DFT results

| crystal | symmetry | system | functional | result |
|---|---|---|---|---|
| orthorhombic CO2 | No. 62 | - | r2SCAN+rVV10 | ΔHf -1.4 eV per atom |
| tetragonal GeSn2Zn3O6 | No. 99 | under an applied pressure of 1 GPa | r2SCAN+rVV10 | unit-cell edge length a 3.800 angstrom; c-axis length 11.80 angstrom; mass density 5.869 g/cc; average nearest-neighbor distance 2.036 angstrom; shortest Ge–neighbor distance in the first coordination shell 2.106 angstrom; maximum first-shell bond length around germanium 2.106 angstrom |
| monoclinic W5Mo5Nb2 | No. 13 | -0.5% (001) biaxial strain | r2SCAN | density of states N(E) averaged over approximately EF ± 0.4 eV 0.456 states/eV per atom; strain energy per atom 1.402 meV atom⁻¹; mean in-plane stress σ∥ (positive = tensile) -2.737 GPa |
| TiSiGe | Amm2 | - | HISS | density of states N(E) averaged over approximately EF ± 0.2 eV 0.156 states/eV per atom |
| TaTiCo2 | P21/m | - | PBEsol | density of states N(E) averaged over approximately EF ± 0.2 eV 0.794 states/eV per atom |
| orthorhombic Ga2Ru4MnMg | No. 71 | - | PBEsol | density of states N(E) averaged over approximately EF ± 0.4 eV 0.847 states/eV per atom; spin polarisation of the electronic states near the Fermi level 12.58 %; maximum spin magnetic moment on a single atom 2.513 μB; configurational energy relative to the ordered P4/mmm structure containing 100% unlike pairs 0.613 meV atom⁻¹ |
| anti-ThCr2Si2-type BiGd2O2 | - | - | r2SCAN | density of states N(E) averaged over approximately EF ± 0.2 eV 0.127 states/eV per atom; spin polarisation of the electronic states near the Fermi level -3.21 %; maximum spin magnetic moment on a single atom 6.914 μB |
| Mn5Co3B8 | Cm | - | r2SCAN | mass density 6.890 g/cc; average nearest-neighbor distance 1.966 angstrom; unit-cell edge length a 8.032 angstrom; length of lattice vector b 5.928 angstrom; c-axis length 5.446 angstrom; angle between the a and c axes of the conventional cell 90.35 degrees |
| tetragonal Ga2PdNiZr8 | No. 89 | - | v2-sregTM | density of states N(E) averaged over approximately EF ± 0.4 eV 1.194 states/eV per atom |
| monoclinic Ru2Bi3ScO9 | No. 12 | under an applied pressure of 5 GPa | SevenNet-0 (machine-learned potential) | volume per atom 13 Å³ per atom |
| Al3GaO4 | C2 | -1% biaxial strain in the (001) plane | HSE06 | maximum first-shell bond length around aluminum 1.983 angstrom; strain component in the direction normal to (001) 0.088 % |
| tetragonal Ag3Li4 | No. 139 | - | r2SCAN | mass density 5.313 g/cc; average nearest-neighbor distance 2.708 angstrom; unit-cell edge length a 3.182 angstrom; c-axis length 21.69 angstrom; mean radius of the first coordination shell around the lithium site 2.843 angstrom |